First-principles data

* La5Ga in C2/m, No. 12: r2SCAN meta-GGA (remark: metallic, and in good metals electrons carry most of the heat) B/G ratio 1.89, longitudinal wave velocity 2.78 km/s, transverse acoustic velocity 1.55 km/s, average elastic wave velocity v_m 1.73 km/s, Debye temp. 158 K, minimum lattice contribution to the thermal conductivity 0.31 W/(m K)